DFT results

Task: estimate the Tersoff (force field) result for silicon(IV) oxide (SiO₂) (P1) ([100] axis strained uniaxially by +1%).
Answer: elastic strain energy 0.410 meV atom⁻¹ and σ_uniaxial (tensile > 0) 0.728 GPa

Task: estimate the MACE-MPA-0 (machine-learned potential) result for NiMn₂Fe₃ (C2/m) (pressure: 9 GPa).
Answer: mean atomic volume 10.4 Å3/atom

Task: estimate the AM05 result for hexagonal FeGe (P6/mmm).
Answer: electronic DOS in a window of about ±0.2 eV centered on the Fermi energy 0.855 states/eV per atom, spin polarization ratio near the Fermi energy -43.75 % and largest on-site spin moment 1.430 μB
Measurements on FeGe (P6/mmm) find an ordered moment of 1.7 μB (hexagonal, for Fe, neutron diffraction).

Q: What does DFT-r2SCAN give for Al₄InNSb₄ (I4̄) (pressure: 1 GPa)?
A: The Debye temperature (elastic) is 315.8 K.

Q: What does MACE-MPA-0+D3(BJ) (machine-learned potential) give for HgCa₂O₂Cl₂ (C2/m)?
A: The lowest Γ-point phonon frequency excluding acoustic modes (imaginary reported as negative) is 57.89 cm-1.

Q: What does DFT (LDA) give for PtTiS₄ (P3̄m1)?
A: The calculated minimum direct energy gap is 0.426 eV.

Task: estimate the r²SCAN+D3(BJ) result for SnCl₃Br (Pmn2₁) (pressure: 2 GPa).
Answer: mean atomic volume 27.7 Å3/atom

Task: estimate the rev-vdW-DF2 result for SnIBr₂ (C2/m) ((001)-plane biaxial strain: -3%).
Answer: elastic strain energy 5.924 meV atom⁻¹ and average in-plane stress (tensile positive) -0.782 GPa

Q: What does DFT-r2SCAN give for Ga3AlBAs5 (R3m) (on the lattice of Ga3AlBP5)?
A: The C33 is 253.4 GPa, the C44 is 47.15 GPa, the ν_VRH is 0.313, the longitudinal wave velocity of the polycrystalline aggregate is 6.063 km s⁻¹, the S-wave velocity of the polycrystalline material is 3.161 km s⁻¹ and the Debye temperature (elastic) is 397.1 K.

Task: estimate the PET-OMat-S (machine-learned potential) result for ZnCa₂Ge (Fm3̄m).
Answer: lowest Γ-point phonon frequency excluding acoustic modes (imaginary reported as negative) 83.45 cm-1

Q: What does DFT-HSE06 give for Cu₂La₂O₅ (Pbam) ((100) plane strained biaxially by +1.6%, remaining dimensions unchanged)?
A: The electronic DOS in a window of about ±0.4 eV centered on the Fermi energy is 0.174 states/eV per atom, the elastic strain energy is 5.307 meV atom⁻¹ and the average in-plane stress (tensile positive) is 4.145 GPa.

Task: estimate the PET-MAD-S 1.6 (machine-learned potential) result for HgAu₂SiSe₃Te (Cm) (remark: doubtful: it relaxed to a cell whose proportions differ from the given one's by over 8%).
Answer: lowest Γ-point phonon frequency excluding acoustic modes (imaginary reported as negative) 30.55 cm-1

Task: estimate the DFT-r2SCAN result for TaHfC₂ (R3̄m) ((101̄0) plane strained biaxially by -3%, remaining dimensions unchanged) (remark: doubtful).
Answer: elastic strain energy 52.94 meV atom⁻¹

Task: estimate the DFT-HSE06 result for Al₂MgTe₄ (Ama2).
Answer: calculated band-gap energy 1.73 eV

Q: What does r²SCAN-L give for W2GaC (R-3m)?
A: The formation energy per atom is 0.17 eV per atom.

Task: estimate the TM result for Fe₇Zr₄Ge₆ (Im3̄m) (remark: doubtful).
Answer: total magnetic moment per atom 0.28 μB per atom

Q: What does SevenNet-l3i5 (machine-learned potential) give for Ru₂La₂MgLiSi₄ (C222) ((001)-plane biaxial strain: +3%)?
A: The mean atomic volume is 18.8 Å3/atom.

Task: estimate the r²SCAN+D3(BJ) result for PtV2Te6 (C2/m).
Answer: a 13.84 Å, b-axis length 3.708 Å, cell length c 8.951 Å, theoretical density 7.925 g/cc, ⟨dNN⟩ 2.653 Å and lattice angle β of the conventional cell 104.2 deg

Task: estimate the DFT-r2SCAN result for Cd₃SnSTe₃ (P3m1) ((112̄0)-plane biaxial strain: -0.8%) (remark: doubtful: the gap is so narrow that the bands may be crossed or inverted).
Answer: calculated minimum direct energy gap 1.512 eV

Q: What does DFT-PBEsol give for SmAgO₂ (R3̄m)?
A: The formation energy per atom is -1.93 eV per atom.

Task: estimate the WC result for In₃O (P6₃22) (remark: doubtful: it includes the strain energy of another functional's geometry).
Answer: formation energy per atom -0.43 eV per atom

Q: What does EAM (force field) give for Al₅Cu₂Ta (I4/mmm) (pressure: 6 GPa)?
A: The G_VRH is 34.06 GPa, the Young's modulus (Voigt–Reuss–Hill average) is 93.68 GPa, the C11 is 145.7 GPa, the C12 is 121.0 GPa, the C13 is 114.5 GPa and the C33 is 135.8 GPa.

Task: estimate the rVV10 result for ordered SnS₀.₅Se₁.₅ (Cm) (ordered, space group Cm, 46% unlike pairs).
Answer: mean atomic volume 32.0 Å3/atom

Q: What does Stillinger-Weber (force field) give for Cd₆SSe₄Te (P3m1)?
A: The C44 is 27.55 GPa, the ν_VRH is 0.262, the longitudinal wave velocity of the polycrystalline aggregate is 4.007 km s⁻¹, the S-wave velocity of the polycrystalline material is 2.275 km s⁻¹ and the Debye temperature (elastic) is 247.6 K.